First-principles data

| crystal | symmetry | functional | absorption cross section per unit volume of a small sphere in water from 400 to 700 nm [μm²/μm³] | absorption cross section per unit volume of a small sphere in water from 700 to 1350 nm [μm²/μm³] |
|---|---|---|---|---|
| La2Pd8Sb | Amm2 | r²SCAN | 17 | 4.6 |